- Pt1 Ru5 (Amm2, No. 38): r2SCAN permittivity at 633 nm (ε1) -7.9, permittivity at 633 nm (ε2) 50
- In1 Mg1 Sm1 (P-62m, No. 189): r2SCAN permittivity at 633 nm (ε1) -1.3, permittivity at 633 nm (ε2) 24
- C1 Ir1 Rh2 Y1 (P4/mmm, No. 123): r2SCAN permittivity at 633 nm (ε1) 12, permittivity at 633 nm (ε2) 27
- Ca2 Ir1 Si2 (P4/mbm, No. 127): r2SCAN permittivity at 633 nm (ε1) 8.4, permittivity at 633 nm (ε2) 13